DFT results

reaction Ru(C6H6)(tmm)(g) + 11/2 O2(g) → Ru(s) + C6H6(g) + 4 CO2(g) + 3 H2O(g), tmm: trimethylenemethane by optB88-vdW//rev-vdW-DF2 (remark: this method missed its lab check, putting depositions too far uphill) → electronic reaction energy -24.68 eV, reaction free energy with each gas at 1 bar (200 °C) -25.44 eV, reaction free energy with each gas at 1 bar (300 °C) -25.63 eV, reaction free energy with each gas at 1 bar (400 °C) -25.82 eV
reaction Rh(C2H4)2Cp(g) + 23/2 H2(g) → Rh(s) + 9 CH4(g) by optB88-vdW//rev-vdW-DF2 (remark: this method missed its lab check, putting depositions too far uphill) → electronic reaction energy -10.36 eV, reaction free energy with each gas at 1 bar (200 °C) -7.05 eV, reaction free energy with each gas at 1 bar (300 °C) -6.72 eV, reaction free energy with each gas at 1 bar (400 °C) -6.34 eV
reaction MoCp(CO)2(NO)(g) + 4/9 (CH3)2NNH2(g) → Mo(s) + 5/6 CpH(g) + 4/9 CH3NCH2(g) + 3/2 CO2(g) + 4/3 HCN(g) + 1/18 N2(g) by r2SCAN+rVV10//rev-vdW-DF2 (remark: this method missed its lab check, putting depositions too far uphill) → electronic reaction energy 0.46 eV, reaction free energy with each gas at 1 bar (200 °C) -1.57 eV, reaction free energy with each gas at 1 bar (300 °C) -1.96 eV, reaction free energy with each gas at 1 bar (400 °C) -2.34 eV